Simulation summary

| Crystal | Symmetry | System | Method | Result |
|---|---|---|---|---|
| W2ZrTa3 | #123 | +1% uniaxial strain along [001] | EAM (force field) | E(ε) − E(0) 0.658 meV per atom; uniaxial stress (+ tensile, − compressive) 1.190 GPa |
| CdBeSe2 | #115 | -0.5% biaxial strain in the (001) plane | WC | E(ε) − E(0) 0.280 meV per atom; average in-plane stress (tensile positive) -0.389 GPa |
| AgScSSe | #8 | -2% biaxial strain in the (010) plane | GGA-PBEsol | E(ε) − E(0) 6.375 meV per atom; average in-plane stress (tensile positive) -2.599 GPa |
| bromellite (BeO) | - | +1% biaxial strain in the (10-10) plane | MS-B86bl | E(ε) − E(0) 1.922 meV per atom; average in-plane stress (tensile positive) 4.705 GPa |
| InRbO2 | #166 | +3% uniaxial strain along [0001], other dimensions held | BEEF-vdW | E(ε) − E(0) 6.203 meV per atom; uniaxial stress (+ tensile, − compressive) 4.214 GPa |
| TiS3 | #63 | +1.5% biaxial strain in the (010) plane, other dimensions held | LDA | E(ε) − E(0) 4.343 meV per atom; average in-plane stress (tensile positive) 2.573 GPa |
| GeS2 | #122 | +2.4% uniaxial strain along [110] | GGA-PBEsol | E(ε) − E(0) 0.703 meV per atom; uniaxial stress (+ tensile, − compressive) 0.410 GPa |
| SrCaI4 | P2/m | +2% biaxial strain in the (100) plane, other dimensions held | rVV10 | E(ε) − E(0) 3.909 meV per atom; average in-plane stress (tensile positive) 0.706 GPa |